Computed values

Formula  Space group  Functional  Result
KCrH3  Pm-3m  DFT-r2SCAN  calculated band gap 0.0 eV
Ba2RaCl6  P-3m1, trigonal  r2SCAN0  net magnetic moment 0.0 μB/atom
MoNbN  P4/nmm, tetragonal  DFT-r2SCAN  formation energy -0.9 eV/atom
FeMgCsTe3  Cmcm, orthorhombic  r2SCAN+rVV10  volume 34 Å³/atom
AlPa2  R-3m, rhombohedral  optB86b-vdW  density 11.96 g/cm³; energy above competing phases 146 meV/atom; states at Fermi level 1.56 per eV per atom
AcCo2Ge2  I4/mmm  DFT-r2SCAN  net magnetic moment 0.0 μB/atom
PdBaTeO5  Imma, orthorhombic  r2SCAN+rVV10  net magnetic moment 0.0 μB/atom
BeRu3Si2  I4/mmm, tetragonal  DFT-r2SCAN  density 8.67 g/cm³; energy above competing phases -2 meV/atom; cohesive energy 5.94 eV/atom; states at Fermi level 0.51 per eV per atom
HgMo6Se8  R-3  DFT-r2SCAN  volume 22 Å³/atom
MnNaRb3Cl6  R-3m, rhombohedral  r2SCAN+U+rVV10  formation energy -2.0 eV/atom
OsAsTe  P21/c  DFT-HSE06  calculated least direct gap 1.71 eV
CoNbAs  Pnma, orthorhombic  DFT-r2SCAN  net magnetic moment 0.3 μB/atom